At the HSE06 level, F on O's site next to N on O's site in bixbyite In2O3 (Ia-3) (charge +1, spin 1/2, about C1 symmetry, nucleus: In with 5 O at 2.13 to 2.26 Å and 1 N at 2.20 Å, 2.2 Å from the atom with the most spin) (remark: the isotropic part lacks core polarization) shows an A_iso(¹¹⁵In) of -152 MHz and a ¹¹⁵In dipolar hyperfine coupling T (A∥ = A_iso + 2T) of -3.43 MHz.